Simulation summary

DFT-HSE06 gives a platinum dopant on an aluminum site in corundum (aluminum oxide) (charge -1, spin 1, about C3 symmetry, nucleus: Al with 6 O at 1.81 to 1.99 Å, 3.59 Å from the atom with the most spin, mean of 3 alike) a ²⁷Al nuclear quadrupole coupling constant (NQCC) of -4.52 MHz, a η of 0.55, an integrated spin magnetization in the atom's Voronoi volume of 0.002 electrons, a p-orbital spin population in the atom's PAW sphere of 0.001 electrons and an atomic d spin population ρd (PAW sphere) of 0.001 electrons.
PBEsol (partly with r²SCAN force constants) + T-matrix and Boltzmann transport gives an arsenic interstitial in GaP (gallium phosphide) (charge -1, no free-carrier scattering, 1e20 defects/cm³, 300 K, relaxation-time approximation) (remark: the same calculation in r2SCAN missed its lab check on dopants that give free carriers; the defect's scattering is probably a little low; from a small supercell, whose images affect the defect strongly) a phonon frequency at 50% cumulative lattice thermal conductivity of 1.6 THz and a phonon MFP at 50% thermal conductivity accumulation of 75 nm.
PBEsol ΔSCF on r²SCAN+rVV10 geometries predicts that a Ti atom (in C6H18N3Ti; bonded to 3 N, and to O of the surface) of the adsorbed product of the step O-H* + Ti(NMe2)4 → O-Ti(NMe2)3* + HNMe2 on Ge(100)-(2×1) slab with one OH at the same end of every dimer in a row and one H at the opposite end (coverage 0.78 per nm²) (remark: its lab check passed, but had no case like this; its calibration, in a metal, may not carry over; the product may have lower forms; less sure, as electrons probably drifted into a level that the hole pulls down; less sure for a transition metal in a compound) has a Ti 2p3/2 BE (vs. E_vac of the adsorbate-free surface, one-point calibration to experiment) of 460.06 eV.
PBE0-D3(BJ)//ωB97X-D3(BJ) gives Cl + B(CH3)3 → HCl + B(CH2)(CH3)2 (abstraction, gas phase) (remark: the same calculation in ωB97M-V missed its lab check on activation energies; the saddle lies below the separated products; a lower saddle may exist) an activation enthalpy at 298 K relative to the separated reactants on the doublet surface of -38.2 kJ/mol.
r²SCAN ΔSCF gives a Zn atom (with a share of the trapped electrons; neighbours O at 1.90 and 2.05 Å; nearest metal Zn at 2.45 Å; 1.75 Å from the defect) at an O vacancy (charge 0; the missing O was bonded to 1 In and 3 Zn; nearest metals Zn at 1.8 Å, Zn at 1.9 Å, In at 2.2 Å, Zn at 2.8 Å and Zn at 3.4 Å) in In-Zn-O in the amorphous phase (In:Zn at. ratio 1:3) (remark: not checked against measurements; a learned potential made the glass) a zinc 2p core-level binding energy minus its mean value in the film without defects of 0.32 eV.
r²SCAN on r²SCAN+rVV10 geometries gives a Si atom (in C6H18BiClSbSi2; bonded to 3 C and Sb; one of 2 alike) of the adsorbed product of the step O-BiCl2* + Sb(SiMe3)3 → O-BiCl(Sb(SiMe3)2)* + SiMe3Cl (earlier: BiCl3 binds at O-H and loses Cl as HCl) on α-cristobalite SiO2(101) surface with 4.9 single silanol groups per nm² (coverage 0.61 per nm²) (remark: the product may have lower forms; less sure, as electrons probably drifted into a level that the hole pulls down) a QTAIM charge of Si in the presence of the core hole, including the hole's charge of 1.28 e and a number of electrons gained by the adsorbate on core-hole formation from Bader analysis, which overestimates the charge transfer of 0.09.
PBE0-D4//rev-vdW-DF2 gives the sublimation 1/4 Zn4(C4H10NO)4(Me)4(s) → ZnC5H13NO(g) (C4H10NO has SMILES CCN([O-])CC) (molecular crystal, space group P21/c, 4 formula units per primitive cell) (remark: the same calculation in rev-vdW-DF2 missed its lab check on differences between like compounds) a vibrationless sublimation energy Δ_subE at 0 K of 144.6 kJ/mol and a molar enthalpy of sublimation at T = 298 K, taken as the electronic sublimation energy minus 2RT of 139.7 kJ/mol.
LAK ΔSCF on r²SCAN geometries gives an O atom (neighbours Zn at 1.99 Å (which has 4 O), Zn at 1.99 Å (3 O), Zn at 2.01 Å (4 O), In at 2.29 Å (6 O); 2.37 Å from the defect) at an O vacancy holding two H (charge 0; as two H on metals; the missing O was bonded to 4 Zn; nearest metals Zn at 1.9 Å, Zn at 1.9 Å, Zn at 1.9 Å, Zn at 2.2 Å and Ga at 3.5 Å) in a-In–Ga–Zn–O with cation ratio In:Ga:Zn = 5:1:6 (remark: not checked against measurements; a learned potential made the glass) an oxygen 1s core-level binding energy minus its mean value in the film without defects of 0.43 eV.
DFT-r2SCAN gives a Si dangling bond (backed by two O and one Si) near the interface of SiO2 on Si(110) (1.4 Å into the amorphous SiO2 from interface 1, total charge 0, reaction: among the atoms of Si• + H2S, a step that breaks S-H and forms Si-H) (remark: one path at one site in one model; the products have a lower arrangement; not checked against measurements) a final-state energy relative to the isolated neutral dangling bond and gas-phase H2S of 0.39 eV.
PBEsol ΔSCF on HSE06 geometries gives a Ga atom (bonded to 3 N at 1.87 to 1.88 Å and 1 H at 1.93 Å; bonded to the added H; 3.3 Å into the GaN from the interface at the N face (000-1) of GaN) at interstitial H (charge +1; 5.2 Å into the GaN from the interface at the N face (000-1) of GaN) in a stack of GaN/Si3N4 heterostructure formed on the polar surfaces of GaN (remark: atoms' shifts narrowly missed their lab check; one small model of the interface) a Ga 2p core-level shift relative to the mean binding energy inside defect-free GaN of 1.28 eV, an initial-state term of the Ga 2p XPS chemical shift, measured from the mean peak position within the GaN layer of the defect-free model of 1.39 eV and a Ga 2p CLS, final-state term (zero at the mean line inside defect-free GaN) of -0.11 eV.
harmonic transition-state theory on r²SCAN+rVV10//rev-vdW-DF2 gives the reaction Mo(PF3)6* → Mo(PF3)5* + PF3* on Mo(110) precovered with 6.8 O per nm² (1.75 nm² cell) (remark: the same calculation in rev-vdW-DF2 missed its lab check on clean surfaces' barriers; a bond is so stretched that an adsorbate may be little more than its pieces) a log10 of the reverse reaction rate per site in s⁻¹ at unit coverages and 300 °C of -11.2.
DFT-HSE06 gives a bromine dopant on a selenium site in ordered GeSe0.75S0.25 [No. 2] (an ordered alloy, on the 2i site with 3 Ge neighbours at a mean 2.56 Å) (remark: a charge may not be stable; a further charge may be stable; this method missed its lab check) a highest stable defect charge state of 1 e and a lowest value of q among the stable charge states of -1 e.
DFT-r2SCAN predicts that a Zn atom (bonded to 4 O; 1.91 Å from the defect) at an O vacancy (charge 0; the missing O was bonded to 1 In and 3 Zn; nearest metals Zn at 1.9 Å, In at 2.2 Å, Zn at 2.3 Å, Zn at 2.3 Å and In at 3.3 Å) in In-Zn-O in the amorphous phase (In:Zn at. ratio 2:1) (remark: such values missed their lab check; a learned potential made the glass; includes a lasting rearrangement of the glass) has a C_Q(⁶⁷Zn) of 19.7 MHz and a quadrupole asymmetry parameter η of 0.81.
DFT-HSE06 predicts that Zn on Si's site next to interstitial Cr in diamond cubic Si [Fd-3m] (net spin 3 μB at charge +1 and 4 μB at charge 0) (remark: such energies were too low in their lab check) has a vertical photoluminescence energy for electron capture at charge +1 of 0.64 eV, a vertical absorption energy for exciting an electron from the defect at charge 0 to the conduction band of 0.83 eV, a vertical emission energy for radiative hole capture at charge state 0 of 0.31 eV and a Franck-Condon photoionization energy for hole release from charge +1 of 0.50 eV.
r²SCAN+rVV10 predicts that a slab model of the monoclinic HfO2 (-111) surface (P21/c, free-standing, 5 cation layers) (with 4 × (O replaced by NH) on each face per 44 Å² cell) (remark: not checked against measurements; sensitive to the arrangement of H) has a shift in bulk-based ionization potential from the bare-slab value (averaged over both surfaces) of -2.38 eV.
LAK on r²SCAN+rVV10 geometries predicts that Sb-doped 2H-WSe2 (P63/mmc) with 1% of Se sites substituted (3.2×10²⁰ cm⁻³) (bulk layered crystal, periodic array of neutral dopants, at the undoped r2SCAN+rVV10 lattice, no spin-orbit coupling) (remark: not checked against measurements) has a band velocity renormalization v/v_undoped at the Fermi surface (corrected for Brillouin-zone folding) of 0.94, a band-unfolding weight on the Fermi surface of 87 %, a Sb character of the band at the Fermi surface of 3.9 % and a host band weight on the substitution site before doping (at the Fermi surface) of 0.3 %.
r²SCAN+rVV10 predicts that the ligand transfer F* + Hacac → acac* + HF, which hands acac to a top In atom (originally bonded to 3 O and 3 F) on fluorinated bixbyite In2O3(111), with 3.4 F per nm² (1.78 nm² cell) (remark: the reagent may bind far more strongly at the surface's O) has a zero-point energy contribution to the adsorption energy prior to reaction of 0.03 eV.
LAK on r²SCAN geometries gives an O atom (bonded to 2 In and 2 Zn; 3.92 Å from the defect) at an O vacancy with one H 3.8 Å away (charge -1; as H on metal; the missing O was bonded to 1 In, 1 Ga and 2 Zn; the metals nearest to the vacant site are Zn at 1.6 Å, In at 1.6 Å, Zn at 2.1 Å, Zn at 2.4 Å and Ga at 2.9 Å) in a-In–Ga–Zn–O with cation ratio In:Ga:Zn = 1:1:4 (remark: such values missed their lab check; a learned potential made the glass; it may ionize in a larger cell; metals trap two of the electrons, and in HSE06 such forms are almost never as stable as charge +1) a ¹⁷O QCC (C_Q) of -3.95 MHz.
LAK on r²SCAN geometries predicts that an O atom (bonded to 2 Ga and 1 Zn; 2.32 Å from the defect) at interstitial H (charge -1; as a hydroxyl; nearest metals Ga at 2.4 Å, Ga at 2.5 Å, Zn at 2.8 Å, Ga at 2.9 Å and Ga at 3.0 Å) in amorphous Ga-Zn oxide (Ga:Zn = 5:1) (remark: such values missed their lab check; a learned potential made the glass; metals trap two of the electrons; includes a lasting rearrangement of the glass) has a ¹⁷O QCC (C_Q) of 4.28 MHz.
RPBE//rev-vdW-DF2 predicts that the reaction Ta(CH3)3Cl2* → Ta(CH2)(CH3)2Cl2* + H* on Al-terminated Al3Ta(110) precovered with 3.6 CH3CH(CH2)CH3 per nm² (1.4 nm² cell) (remark: the layer rearranges into a higher form than its reference, and a lower one may exist) has an apparent activation barrier, referenced to the gas-phase reactant of 3.82 eV.
r²SCAN+rVV10 on rescaled PBEsol geometries predicts that the step along [1-10] on the (110) surface of WSi2 (tungsten disilicide) (C11b structure, unreconstructed, one layer high) (remark: this method missed its lab check; not converged with the slab's thickness or the k-mesh; the unreconstructed terrace may be unstable against steps) has an isolated-ledge energy per unit length extrapolated from vicinal surfaces with 7.8–15.6 Å wide terraces of 1.0 meV/Å.
PBEsol on r²SCAN geometries gives substitutional sodium in Al (aluminum) [No. 225] (remark: not checked against measurements) a solution energy of Na relative to bulk Na of 0.98 eV.
HISS gives interstitial O near the a-HfO2/a-In2O3 interface (2.4 Å into the amorphous HfO2 from interface 1, bonded to 1 Hf + 2 O at charge +2, bonded to 2 Hf + 2 In at charge -2) (remark: one site in one model; the defect moves or rebonds away from this site; the same calculation in HSE06 missed its lab check) a +1/0 CTL referenced to the VBM of amorphous In2O3 of 1.09 eV and a 0/-2 CTL referenced to the VBM of amorphous In2O3 of 1.99 eV.
B3LYP-D4/C-PCM gives the second intermediate in the aqueous cleavage of the Hf-O bond of Hf(OSiH3)2(OH)-OSiH3 (a cluster model of a silicate of Hf) by H3PO4 (3 further explicit waters, etchant at 1 mol/L, a path on which the metal first binds the new group; at this point: with the bond whole and a new group other than water on the metal) a Hf–O(leaving group) distance of 2.252 angstrom.
B3LYP-D4/C-PCM with no outer waters predicts that the monocation [Cr(NO3)(OH)(H2O)4]⁺ in water solution (octahedral, quartet, ligand bound by 1 O; ligand, in any protonation state: nitrate) (remark: a structure keeps a stray imaginary mode) has a distance between chromium and the coordinating oxygen of the ligand of 2.010 angstrom, a Cr–O(hydroxo) bond length of 1.856 angstrom, a minimum Cr–O(H2O) bond distance of 2.030 angstrom and a Cr–H2O bond length (max) of 2.066 angstrom.
DFT (LDA) predicts that HfO2 (polar orthorhombic, No. 29) doped with Sc and Mo on 12.5% and 6.25% of the cation sites respectively (stress-free, one quasi-random Hf26Sc4Mo2O64 cell, lowest unconstrained path found for polarization reversal in 32 formula units) (remark: not checked against measurements; the saddle is unconfirmed) has a polarisation switching barrier of 41.1 meV per formula unit.
DFT-r2SCAN predicts that oxygen interstitial migration in NbSi2 (niobium disilicide) [No. 180] (at the highest saddle for diffusion within the (001) plane, O next to 2 Si and 2 Nb) has a minimum O-Si distance of 1.69 angstrom, a minimum O-Nb distance of 2.07 angstrom, a distance from O to the nearest ideal Si lattice site of 1.45 angstrom and a jump length of O of 0.57 angstrom.
DFT-r2SCAN predicts that Cu_Si at the coincidence interface of B20 CoSi(001) with O-terminated α-quartz SiO2(0001) (substituting on the most compressed Si site, one solute atom per 1.54 nm², matched at 8:7 surface cells, rotated by 0°, SiO2 strained by 2.9% and 1.8%) (remark: not checked against measurements; an idealized interface, with no sites tried inside the SiO2; the partner has distorted; r2SCAN probably overstates its magnetism; the host has moments that may be an artifact; the interface was relaxed in a higher electronic state) has an E_seg vs. substitutional solute in bulk CoSi (E_seg < 0: segregation favored) of 0.30 eV.
B3LYP-D4/C-PCM with 12 explicit outer waters gives [Ta(C5H8NO4)(OH)4(H2O)] in water (octahedral, singlet, ligand bound by 1 carboxyl O, protonated at amine N; ligand, in any protonation state: L-glutamate) an average bond distance between Ta and the carboxyl O of the ligand of 2.052 angstrom, an average Ta–O distance to the hydroxo ligands of 1.951 angstrom, an average Ta–Ow bond distance of 2.208 angstrom, a number of H-bonds donated to outer-shell waters of 5 and a number of H-bonds accepted by the solute from the outer waters of 5.
HSE06 on r²SCAN geometries predicts that an O atom (bonded to 4 Zn at 1.92 to 2.11 Å) in In-Zn-O in the amorphous phase (In:Zn at. ratio 1:5) (defect-free, quenched sample 5) (remark: such values missed their lab check; a learned potential made the glass) has a ¹⁷O QCC (C_Q) of -2.38 MHz.
optB88-vdW//rev-vdW-DF2 predicts that the reaction CHCHCHCHC* → CCHCHCHC* + H* on Al/Ru-terminated RuAl(110) (remark: not checked against measurements) has an energy of reaction with all species adsorbed separately of -0.60 eV.
DFT-HSE06 predicts that a defect pair of a hafnium dopant on an aluminum site and a hydrogen interstitial in AlN (aluminum nitride) (charge +1, spin 1/2, about Cs symmetry, nucleus: Al with 4 N at 1.88 to 1.90 Å, 4.06 Å from the atom with the most spin) (remark: this charge is never the stable one; the isotropic part lacks core polarization) has a principal ²⁷Al hyperfine coupling of smallest magnitude of 17.7 MHz, a principal ²⁷Al hyperfine coupling of second-largest magnitude of 17.8 MHz and a largest-magnitude principal value of the ²⁷Al hyperfine tensor of 24.5 MHz.